First-principles data

optB88-vdW//rev-vdW-DF2 run on H-elimination step cyclo[CCH(O)CHCHCHCH]* → cyclo[CCCH(O)CHCHCH]* + H* on an Ru(10-11) slab (remark: not checked against measurements) finished: ΔE of reaction with adsorbates at infinite separation = 0.02 eV
PBE0-D3(BJ) run on gas-phase reaction RhCl(CO)2 + H2 → RhH(CO)2 + HCl (remark: not checked against measurements; the saddle lies below the separated products; a lower saddle may have been missed; oxidative addition wasn't searched) finished: one-step enthalpic barrier at 298 K, measured from the isolated reactants = 28.6 kJ/mol, entropy of activation at 298 K and 1 bar (elementary step, from separated reactants) = -109 J/(mol K)
HSE06 run on sapphire (aluminum oxide), Rhᵢ, total magnetic moment 1 μB for q = +2 and 2 μB for q = +1 (remark: such values missed their lab check) finished: lattice relaxation energy in charge state +2, starting from the relaxed structure of charge state +1 = 1.56 eV, Huang–Rhys factor in charge state +2, starting from the geometry of charge state +1 = 20, 1D effective phonon energy ħΩ, charge +2, +2/+1 CCD = 70 meV, lattice relaxation energy in charge state +1, starting from the relaxed structure of charge state +2 = 1.68 eV, Huang–Rhys factor in charge state +1, starting from the geometry of charge state +2 = 22, 1D effective phonon energy ħΩ, charge +1, +2/+1 CCD = 69 meV
ωB97M-V//PBE0-D3(BJ) run on gas-phase reaction RuF4 → RuF3 + F (remark: not checked against measurements) finished: ΔrH(298 K) = 323.5 kJ/mol
r²SCAN+rVV10 run on Ce-doped orthorhombic Pbcn Hf₀.₅Zr₀.₅O₂ with 6.25% of cation sites doped, polar-phase (001) in-plane lattice, ε∥ = -2%, this phase in its lowest-energy epitaxial orientation, single quasirandom Hf₁₅Zr₁₅Ce₂O₆₄ supercell finished: Q_Bader(Ce), mean = 2.43 e, Q_Bader(Hf), mean = 2.73 e, Q_Bader(Zr), mean = 2.70 e, Q_Bader(O), mean = -1.35 e
LAK on r²SCAN geometries run on In₂O₃ (Ia-3) at a substitutional Lu doping level of 1.9×10²¹/cm³ (6.25% of In positions), neutral impurity under periodic boundary conditions, site surrounded by 6 O, site-symmetry group 2, cell held at the undoped r2SCAN lattice, without spin-orbit coupling (remark: not checked against measurements; another form is close in energy, and other methods may prefer it) finished: doping shift ΔEv of the lowest-energy component of the split VB edge = -0.088 eV, Bloch spectral weight of the lowest level of the split VBM = 11 %, doping-induced shift of the second-lowest sublevel of the split valence band edge = -0.010 eV, second-lowest-sublevel spectral weight of the split valence band edge Ev = 82 %
HISS run on one F atom replacing one O atom in amorphous In-Ga-Zn oxide (In:Ga:Zn atomic ratio 2:1:1), mean across sites (remark: a learned potential made the glass; not checked against measurements) finished: O vacancy filling energy relative to ½F₂ (q = 0 empty, q = +1 filled, EF at the CBM, negative if exothermic) = -4.50 eV, O vacancy filling energy relative to ½F₂ (q = +2 empty, q = +1 filled, EF at the CBM, negative if exothermic) = -5.25 eV
RPBE run on single Mo atom adsorbed at a close-packed step of Ir(100) finished: adsorption energy difference between the foot of the step and the terrace (step minus terrace, negative if the step is favored) = -0.191 eV
scalar-relativistic MP2 run on free pair of neutral nickel and gold atoms, b = 0 trajectory on the lowest electronic state found, as a function of relative translational energy (remark: not checked against measurements) finished: distance of closest approach r0 at E = 1 eV = 1.814 Å, distance of closest approach r0 at E = 3 eV = 1.733 Å, distance of closest approach r0 at E = 10 eV = 1.572 Å, distance of closest approach r0 at E = 30 eV = 1.362 Å, distance of closest approach r0 at E = 100 eV = 1.108 Å
B3LYP-D4/C-PCM run on wet-etch step in which aqueous F⁻ breaks the Ge-O bond of the SiGe cluster model GeH₂(SiH₃)-OH, 3 added explicit waters, c(etchant) = 1 mol/L, along the associative path (remark: this method missed its lab check; rough, as its top isn't a saddle) finished: increase in Gibbs energy at 25 °C across the pair of points setting the barrier in ωB97M-V = 83.2 kJ/mol
r²SCAN+rVV10 on rescaled PBEsol geometries run on cobalt (P6₃/mmc, #194), decohesion at a (0001) layer of interstitial hydrogen atoms, 1 H per primitive in-plane unit cell (planar density 19.12 × 10¹⁴ cm⁻²), electrically neutral cell, fracture plane between layers originally 1.98 Å apart (remark: not checked against measurements) finished: relaxed W_sep (total for the two surfaces) = 3.41 J m⁻²
r²SCAN+SOC run on T1-pentamolybdenum trisilicide, r2SCAN-optimized geometry finished: mean Fermi velocity vF = 3.74 ×10⁵ m/s
optB88-vdW//rev-vdW-DF2 run on the reaction CH2NH* → CHNH* + H* on Ni(111) (remark: not checked against measurements) finished: ΔE of reaction with adsorbates at infinite separation = -0.37 eV
PBE0-D3(BJ) on r²SCAN+rVV10 geometries run on amorphous TiO2, reaction Ti-O + H2 → Ti-H + H-O of one molecule with one Ti-O bond, at one 1.82 Å bond picked for a low product, with the attacked Ti bonded to 5 O, and the leaving O to 2 Ti at an angle of 146° to the bond (remark: a learned potential made the glass; reducing the cations instead may be far more favourable; the attacked bond doesn't fully break) finished: calculated HOMO–LUMO gap of the transition-state cell at Γ = 4.63 eV, calculated Γ–Γ gap of the periodic cell in the product configuration = 4.80 eV
LAK on r²SCAN geometries run on amorphous phase of In-Ga-Zn-O with 4:2:3 cation stoichiometry, O atom (bonded to 1 Ga and 2 Zn; to 1 Ga and 3 Zn without the defect; 3.33 Å from the defect) at an O vacancy (charge +2; the missing O was bonded to 1 In, 2 Ga and 1 Zn; nearest metals In at 2.2 Å, Ga at 2.2 Å, Ga at 2.4 Å, Zn at 3.1 Å and Ga at 3.2 Å) (remark: such values missed their lab check; a learned potential made the glass; the structure isn't a minimum in HSE06) finished: electric quadrupole coupling constant C_Q of the O-17 nucleus = 3.77 MHz
ωB97M-V/C-PCM//B3LYP-D4 run on Si–O bond scission in aqueous Si(OH)F₂-OSiH₃, a molecular model of SiO₂, by H2O with the aid of H₃PO₄, 3 added explicit waters, c(etchant) = 1 mol/L, along the associative path (remark: this method missed its lab check) finished: Gibbs free energy of activation ΔG‡ at 25 °C for the greatest climb from the reactants or any previously reached minimum = 68.8 kJ/mol, log10 of the Eyring rate constant per bond (s⁻¹) at 25 °C and 1 M etchant = 0.7